[r2SCAN] half-Heusler LiZnAs (F-43m): heat of formation = -0.5 eV per atom
[r2SCAN] Ge (I4/mmm): heat of formation = 0.3 eV per atom